Calculated properties

Formula & Symmetry & System & Method & γ_(001) (most stable termination, Bi-rich limit) [J/m2] & Work function of the most stable (001) termination in the Bi-rich limit [eV] \\
\hline
Pr4Cu3Bi8 & P-42m & face: (0 0 1), rich: Bi & r²SCAN & 0.51 & 4.97 \\